{"formula": "monoclinic In3Al3N5As", "sg": "Cm", "xc": "BLYP", "remark": "doubtful: it includes the strain energy of another functional's geometry", "heat of formation [eV per atom]": -0.5}
{"formula": "hexagonal NbAu2", "sg": "P6/mmm", "case": "manganese on the niobium site, sublattice concentration 1/9", "xc": "DFT-HSE06", "remark": "doubtful", "total spin moment ms of the cell [Bohr magnetons]": 4.558}
{"formula": "orthorhombic CaTi2O4", "sg": "Cmcm", "case": "palladium on the titanium site, sublattice concentration 1/12", "xc": "DFT-r2SCAN", "length of lattice vector a [Å]": 3.059, "unit-cell parameter b [Å]": 9.736, "unit-cell edge length c [Å]": 10.20, "average distance from the dopant site to its 6 nearest neighbors [Å]": 2.359, "volume change per atom [%]": 1.622}
{"formula": "Ti2Ru3Sb2", "sg": "R3m", "case": "As substituting for Sb (11-fold site), 1 in 14", "xc": "GAM", "remark": "doubtful: it includes the strain energy of another functional's geometry", "ΔE_sub [eV]": 0.5}
{"formula": "trigonal Ca2Pd9Sb4", "sg": "P-3m1", "case": "neutral palladium vacancy (next to 3 Ca, 5 Pd and 3 Sb), 45-atom cell, chemical potentials of the pure elements", "xc": "MACE-MPA-0 (machine-learned potential)", "ΔEf [eV]": 0.2}
{"formula": "chalcopyrite CdSnAs2", "sg": "I-42d", "case": "Gd substituting for Cd, 1 in 8", "xc": "MVS", "remark": "doubtful", "total spin moment ms of the cell [Bohr magnetons]": 7.655, "largest local spin magnetic moment μ_spin [Bohr magnetons]": 6.903}
{"formula": "orthorhombic ordered Mg0.4Cd0.6Se0.4Te0.6", "sg": "Imm2", "xc": "DFT (LDA)", "remark": "doubtful: it includes the strain energy of another functional's geometry", "heat of formation [eV per atom]": -0.6}
{"formula": "ZnAl3", "sg": "C2/m", "case": "(010) surface, 5.6 Å film", "xc": "DFT (LDA)", "E_vac − EF [eV]": 4.3}
{"formula": "Li2ZnHfS4", "sg": "P-42m", "xc": "DFT-r2SCAN", "VRH shear modulus G [GPa]": 16.84, "aggregate Young's modulus Y (VRH) [GPa]": 44.84, "elastic stiffness constant C11 [GPa]": 62.54, "elastic stiffness constant C12 [GPa]": 43.13, "elastic stiffness constant C13 [GPa]": 34.20, "elastic stiffness constant C33 [GPa]": 54.65}
{"formula": "trigonal AlSnO3", "sg": "P-31m", "case": "germanium on the aluminum site, sublattice concentration 1/6", "xc": "DFT-r2SCAN", "length of lattice vector a [Å]": 4.979, "unit-cell edge length c [Å]": 6.688, "average distance from the dopant site to its 6 nearest neighbors [Å]": 1.892, "volume change per atom [%]": 4.001}
{"formula": "hexagonal In2Se", "sg": "P63/mmc", "case": "(0001) face, 16.9 Å thick", "xc": "r2SCAN+SOC", "computed E_gap [eV]": 0.0}
{"formula": "Ru2Cu3Al10", "sg": "P-1", "case": "neutral Al-on-Cu antisite (site 2 of 2), 30-atom cell", "xc": "DFT-r2SCAN", "average nearest-neighbor outward relaxation at the defect site [Å]": 0.110, "max. displacement of host atoms [Å]": 0.144}
{"formula": "hexagonal Zr3Co2PdAl3", "sg": "P-62m", "case": "(10-10) face, 6.0 Å thick", "xc": "DFT-r2SCAN", "mean density of states in a window of roughly ±0.2 eV centred on EF [states/eV per atom]": 0.970}
{"formula": "VFeSb", "sg": "P63/mmc", "case": "(11-20) surface, 6.5 Å film", "xc": "PBEsol+DMFT", "maximum dynamically screened moment of a d shell in the paramagnetic state [Bohr magnetons]": 1.633, "largest unscreened (instantaneous) d-shell local moment [Bohr magnetons]": 2.236, "ratio of the quasiparticle effective mass to the band mass": 2.535}
{"formula": "monoclinic ZrMoSe4", "sg": "Cm", "case": "2D sheet, thickness 1 layer", "xc": "rVV10", "energy of cleavage [J m⁻²]": 0.5}
{"formula": "tetragonal YMnAu4", "sg": "P4/mmm", "xc": "DFT-PBEsol", "mean density of states in a window of roughly ±0.2 eV centred on EF [states/eV per atom]": 0.344, "spin polarization near the Fermi level [%]": -6.11, "VRH shear modulus G [GPa]": 37.34, "aggregate Young's modulus Y (VRH) [GPa]": 102.0, "elastic stiffness constant C11 [GPa]": 145.1, "elastic stiffness constant C12 [GPa]": 117.6}
{"formula": "ordered MoSSe0.5Te0.5", "case": "arsenic on the sulfur site (site 2 of 2) in a sheet, As doping level: 12.5%", "xc": "DFT-HSE06", "remark": "doubtful", "electron affinity [eV]": 4.8}
{"formula": "YTi2Rh3", "sg": "P4/mmm", "case": "(101) surface, 8.8 Å film", "xc": "r2SCAN+SOC", "E_vac − EF [eV]": 3.6}
{"formula": "rhombohedral V2Pd2C", "sg": "R-3m", "case": "(10-11) face, 4.9 Å thick", "xc": "DFT-PBEsol", "mean density of states in a window of roughly ±0.2 eV centred on EF [states/eV per atom]": 0.991}
{"formula": "Zr2CoNi", "sg": "P21/m", "case": "(010) surface, 8.0 Å film", "xc": "HSE12", "computed E_gap [eV]": 0.0}
{"formula": "Ca2Pd2Au3", "sg": "C2/m", "case": "(001) surface, 12.8 Å film", "xc": "DFT (LDA)", "mean density of states in a window of roughly ±0.2 eV centred on EF [states/eV per atom]": 0.372}
{"formula": "tetragonal ordered BaMg0.5Zn1.5Si2", "sg": "P-4m2", "case": "lead on the silicon site (site 1 of 3), Pb doping level: 12.5%", "xc": "DFT-HSE06", "remark": "doubtful", "mean density of states in a window of roughly ±0.4 eV centred on EF [states/eV per atom]": 0.226}
{"formula": "rhombohedral Zr6AlO", "sg": "R-3", "case": "(11-20) face, 4.2 Å thick", "xc": "HISS", "computed E_gap [eV]": 0.0}
{"formula": "MgLa2VO6", "sg": "R-3", "case": "(11-20) surface, 8.3 Å film", "xc": "DFT-PBEsol", "mean density of states in a window of roughly ±0.2 eV centred on EF [states/eV per atom]": 0.336, "spin polarization near the Fermi level [%]": 100}